DFT results

AuGeMn2 [P4/mmm, no. 123] by MS-B86bl => volume per atom 16 A^3/atom
Cl2LiRb [Cmcm, no. 63] by r2SCAN => volume per atom 27 A^3/atom